Simulation summary

Calculations on a surface Co atom (bonded to 9 Co; level with the surface's top heavy atom; one of 16 alike) of clean Co(0001) with PBEsol ΔSCF on r²SCAN+rVV10 geometries (remark: about the mean of a spin-split line) yield a Co 2p3/2 relative binding energy (substrate line set to zero) of -0.18 eV.

With RPBE ΔSCF on r²SCAN+rVV10 geometries, we obtain for a surface Co atom (bonded to 7 Si, and to Cl of the adsorbate; 0.5 Å below the adsorbate-free surface's top heavy atom) beside reacted InCl3 (split into Cl2In (on Co and Si) and Cl (on Co and Si)) on Si-terminated bare CoSi2(111) surface (outermost trilayer Si-Co-Si) (coverage 0.91 per nm²) (remark: its lab check passed, but had no case like this; other products may be lower) a Co 2p3/2 relative binding energy (substrate line set to zero) of -0.25 eV.